{"compound": "Pd2CuIn intermetallic", "space_group": "P3m1", "system": "(11-20) slab, d_slab = 4.4 Å", "method": "HISS", "remark": "doubtful: it includes the strain energy of another functional's geometry", "surface formation energy [J/m²]": 1.02}